Calculations on a neutral phosphorus monovacancy ($\mathrm{V_{P}}$) (next to 1 Al, 2 Ga and 1 In) in InGa$_{2}$Al$_{2}$P$_{5}$ (#8) (30-atom host supercell) with hybrid DFT (HSE06) yield a theoretical E$_{gap}$ (HOMO-LUMO) of 0.000 eV.

With PET-OMat-S (machine-learned potential), we obtain for Mg4Zn3CdS8 (P1) a bulk elastic modulus of 59 GPa.

With SevenNet-0 (machine-learned potential), we obtain for B substituting for C in Zr4CN3 (P4/mmm) (1 in 4) a substitution energy E$_{sub}$ of 0.61 eV.

Calculations on I substituting for Te in VSiTe (P4/nmm) (1 in 8) with optPBE-vdW yield a substitution energy E$_{sub}$ of 0.06 eV.

Calculations on InClBr2 (C2) with HSEsol yield a theoretical min. direct gap of 4.087 eV.

With hybrid DFT (HSE06), we obtain for a neutral B interstitial in Y8Ru (P-62m) (27-atom cell, Y-rich) (remark: doubtful: it includes the strain energy of another functional's geometry) an E$_{f}$ of 0.22 eV.

Calculations on the (110) surface of Ag2HgGeSe2Te2 (Fmm2) (6.1 Å film) with DFT-LDA (remark: doubtful: it includes the strain energy of another functional's geometry) yield a surface energy of 0.52 J m⁻².

With DFT (PBEsol), we obtain for a (100)-oriented CoGa$_{3}$ surface (#136) (6.2 Å slab) a surface energy of 1.74 J m⁻².